Calculated properties

Task: estimate the r2SCAN+rVV10 result for Bi_5 cluster on the clean GaAs(110) surface (most stable structure that is 3D or stands on the surface).
Answer: shortest Bi-Bi distance within the cluster 2.98 Å, shortest distance to a surface As atom 2.68 Å, net Bader charge on the cluster 0.40 e, net Hirshfeld spin moment on the cluster 0.7 μB and adhesion energy against the free cluster frozen in this shape (positive if bound) 5.36 eV

Task: estimate the r²SCAN result for N dopant on the Si sublattice at the C core of the 90° Shockley partial on the basal plane in hexagonal SiC (space group P6$_3$mc) (4H polytype, Burgers vector 1/3⟨1-100⟩, line along ⟨11-20⟩, glide plane (0001), core structure: glide set, with the double-period reconstruction, one defect per 12.3 Å of line) (remark: this method missed its lab check in Si).
Answer: binding energy to the dislocation (positive if they attract, Fermi level at mid-gap, charge 0 at the core and +1 in the bulk) 1.88 eV, binding energy to the dislocation (positive if they attract, charge +1) 1.68 eV, binding energy to the dislocation (positive if they attract, charge 0) 1.91 eV and binding energy to the dislocation (positive if they attract, charge -1) 1.97 eV

Task: estimate the DD-r2SCAN result for a Be–vacancy defect pair (Be$_{Al}$–V$_{As}$) in AlAs (lowest-energy structure taken separately for each charge) (remark: not checked against measurements).
Answer: transition level above valence band (+2/0) 0.71 eV, pressure coefficient of the transition level's height above the valence band (+2/0) -87 meV/GPa and pressure coefficient of the transition level's depth below the conduction band (+2/0) 68 meV/GPa

Task: estimate the GGA-PBEsol result for wurtzite-type ZnO containing Zr at 4.17% of cation sites and charge-balancing cation vacancies at 4.17% of cation sites (fully relaxed, one Zn$_{44}$Zr$_2$O$_{48}$ SQS, uniform switching through the layered hexagonal (P6_3/mmc) structure) (remark: not checked against measurements).
Answer: switching barrier 86.6 meV per formula unit, energy of the reversed state relative to the start, with the dopants left in place 13.0 meV per formula unit and spontaneous polarization (half the charge switched along c) 77.7 μC/cm²

Task: estimate the binary-encounter-Bethe (BEB) theory on G0W0 levels//ωB97X-D3(BJ) result for gaseous Ti(SMe)4 (name: tetrakis(methanethiolato)titanium) (remark: not checked against measurements).
Answer: electron-impact ionization rate coefficient (Maxwellian electrons, kT = 2 eV) 1.5e-15 m³/s, electron-impact ionization rate coefficient (Maxwellian electrons, kT = 3 eV) 1.1e-14 m³/s, electron-impact ionization rate coefficient (Maxwellian electrons, kT = 5 eV) 5.9e-14 m³/s and electron-impact ionization rate coefficient (Maxwellian electrons, kT = 10 eV) 2.7e-13 m³/s

Task: estimate the optB88-vdW//rev-vdW-DF2 result for the reaction AlCpCl2* → AlCpCl* + Cl* on Al-terminated Ni2Al3(10-11) (remark: the same calculation in rev-vdW-DF2 missed its lab check).
Answer: activation barrier from the adsorbed reactant 0.35 eV and energy of the transition state relative to the gas-phase reactant -2.24 eV

Q: What does harmonic transition-state theory on r2SCAN+rVV10//rev-vdW-DF2 give for the reaction Si$_2$Cl$_6$* → SiCl$_2$SiCl$_3$* + Cl* on Si-terminated NbSi$_2$(10$\bar{1}$2) precovered with 7.8 Cl per nm² (surface cell area 1.53 nm²) (remark: the same calculation in rev-vdW-DF2 missed its lab check on clean surfaces' barriers; the surface itself rearranges; counts from the reactant's rearranged layer; only an estimate, as no saddle converged; may be too fast, as any rise to the separated fragments isn't counted)?
A: The log10 of the reaction probability per collision from the gas (300 °C, if the layer doesn't block it) is -24.3.

Q: What does HISS give for a Ru substitutional on Ti in rutile TiO$_2$ (spin magnetic moments of 2 and 3 μB in charge states +2 and +1, respectively) (remark: a lower electronic state was found; depends on the cell's size; the host also self-traps holes; such values missed their lab check)?
A: The vertical photoionization energy (hole release from charge +2) is 1.62 eV.

Task: estimate the LC-ωPBE-D3(BJ)/SMD//B3LYP-D4 with no outer waters result for the aqueous conversion of [TiCl(OH)(H2O)4]⁺ (octahedral, doublet) to [TiCl(OH)(H2O)3]⁺ (trigonal bipyramidal, doublet) (balanced by liquid water) (remark: not checked against measurements).
Answer: standard Gibbs energy change at 25 °C 17.3 kJ/mol

Q: What does RPBE give for diffusion of O along a Σ9 (114)[1$\bar{1}$0] symmetrical tilt grain boundary in body-centred cubic W (remark: the same calculation in r2SCAN missed its lab check)?
A: The migration barrier of the interstitial O (along [1-10]) is 0.87 eV and the migration barrier of the interstitial O (along [22-1]) is 2.88 eV.

Task: estimate the PBEsol on HSE06 geometries result for an O vacancy (charge 0; 0.9 Å into the amorphous InGaZnO4 from the interface; nearest its centre are Ga at 1.5 Å, Ga at 1.8 Å and O at 2.2 Å) in a stack of amorphous HfO2 on amorphous InGaZnO4 (remark: atoms' shifts narrowly missed their lab check; one small model of the interface).
Answer: initial-state O 1s binding-energy shift caused by the defect (one atom 2.6 Å from the defect's centre) 0.05 eV, initial-state O 1s binding-energy shift caused by the defect (one atom 2.7 Å from the defect's centre, the lower in value of 2 sorts there) -0.28 eV, initial-state O 1s binding-energy shift caused by the defect (one atom 2.7 Å from the defect's centre, the higher in value of 2 sorts there) 0.36 eV, initial-state O 1s binding-energy shift caused by the defect (one atom 2.8 Å from the defect's centre) 0.06 eV, initial-state O 1s binding-energy shift caused by the defect (one atom 2.9 Å from the defect's centre) -0.05 eV and initial-state O 1s binding-energy shift caused by the defect (one atom 3.0 Å from the defect's centre) 0.07 eV

Q: What does rev-vdW-DF2 give for AlI3 adsorbed on Al/Ni-terminated NiAl(110) precovered with 1.2 iPr-amd per nm² (1.64 nm² cell, iPr-amd: N,N'-diisopropylacetamidinate) (remark: a bond is so stretched that an adsorbate may be little more than its pieces; an adsorbed state may be short-lived; it may split as it lands)?
A: The shortest bond from adsorbate Al to surface Ni is 2.34 Å, the shortest bond from adsorbate Al to surface Al is 2.92 Å, the shortest bond from adsorbate I to surface Ni is 2.62 Å, the shortest bond from adsorbate I to surface Al is 2.97 Å and the Al-I bond length within the adsorbate is 2.61 Å.